Simulation summary

With HISS, we obtain for near-interfacial V_O defect with one N atom added, a-SiO2 on a-InGaZnO4, model #2 (1.2 Å into the amorphous InGaZnO4 from interface 1) (remark: one site in one model; one charge is only metastable; the glass itself may hold the carrier; the same calculation in HSE06 missed its lab check) a Fermi level above the amorphous InGaZnO4 VBM at which charge states 0 and -1 have equal formation energy of 3.58 eV. With transition-state theory on ωB97M-V//r2SCAN+rVV10, we obtain for the reaction nPrCOOH → C4H7O2* + H* (by O-H scission; nPrCOOH = butanoic acid) on a-HfO2 with an OH site density of 6.7 sites/nm² (1.19 nm² cell, gas at 10 Pa) (remark: r2SCAN+rVV10 missed its lab check on sticking probabilities; no saddle was found; one patch of a glass that a learned potential made; other bonds change too; the product can fall back, so it assumes a further step that takes 1 s) a lg(r_net / s⁻¹) per site, competing pathways excluded, T = 150 °C of 4.3, a lg(r_net / s⁻¹) per site, competing pathways excluded, T = 250 °C of 1.3, a lg(r_net / s⁻¹) per site, competing pathways excluded, T = 350 °C of -1.2 and a lg(r_net / s⁻¹) per site, competing pathways excluded, T = 450 °C of -3.0. With ωB97X-D3(BJ), we obtain for the transition state of the gas-phase oxidative addition Ir(acac)(CO)2 + CH3OH → IrH(CH3O)(acac)(CO)2 (singlet path; acac: acetylacetonate) a breaking O–H bond length of 1.37 Å, a MBO(O–H) for the breaking bond of 0.35, a forming Ir–O bond length of 2.10 Å, a Mayer bond order (MBO) of the Ir–O bond being formed of 0.48, a forming Ir–H bond length of 1.65 Å and a Mayer bond order (MBO) of the Ir–H bond being formed of 0.60. Calculations on HF adsorbate on Al3Ta(110), Al-terminated with rev-vdW-DF2 yield a length of the F–H bond in the adsorbed state of 0.95 Å. Calculations on gaseous CrO2Cl (name: chlorodioxochromium) with binary-encounter-Bethe (BEB) theory on Hartree-Fock orbitals with an ωB97M-V threshold (remark: not checked against measurements; its ionization threshold is unsure; Hartree-Fock's electronic state may differ from DFT's) yield a maximum total ionisation cross section by electron impact of 7.92 Å² and an electron energy at which the ionization cross section peaks of 92 eV. Calculations on the O-site F dopant in a-Ga2O3 (charge -1, as a fluoride ion, with two electrons trapped near it, with F bonded to Ga at 1.92 Å, Ga at 2.11 Å) with r2SCAN (remark: a learned potential made the glass) yield a maximum harmonic wavenumber ν̃_max of the defect atoms, host held fixed of 406 cm⁻¹ and a Bader effective charge of that F of -0.81 e. Calculations on a surface Mo atom (bonded to H and 10 Mo, and to 2 C of the adsorbate; 0.2 Å above the adsorbate-free surface's top heavy atom) beside intact adsorbed (benzene)(1,3-cyclohexadiene)ruthenium on bare Mo(110) (coverage 0.89 per nm²) with r2SCAN on r2SCAN+rVV10 geometries (remark: partly dissociated, with a bond stretched by over 18%) yield a Bader effective charge of molybdenum in the ground state of 0.30 e and a Q_Bader of Mo (final state, incl. core-hole charge) of -0.15 e. Calculations on Cu_5 on F-terminated TiN(111), F filling every site of the next N layer (lowest flat-lying form) with r2SCAN+rVV10 (remark: an idealized termination; the flat form isn't level) yield a smallest Cu-Cu separation within the cluster of 2.30 Å, a min. distance to a surface fluorine atom of 2.16 Å, a total Bader charge of the cluster of 0.42 e, a Hirshfeld net spin population N↑ − N↓ of the cluster of 0.6 Bohr magnetons and an adhesion energy of the cluster to the support, without cluster relaxation energy (positive = attractive) of 0.87 eV.